Computed values

Q: What does HSE06 give for a (100) slab of Y4Ru3Ni (≈7-Å-thick layer, film plane {110} in the underlying cubic frame, outermost Ni exchanged for Co)?
A: The total magnetic moment per atom is 0.33 μ_B/atom.

Q: What does SG4 give for a (10-10) slab of rhombohedral Sc3O in R-3c (8.1 Å thin film)?
A: The mean density of states in a window of roughly ±0.2 eV centred on E_F is 1.248 states/eV per atom.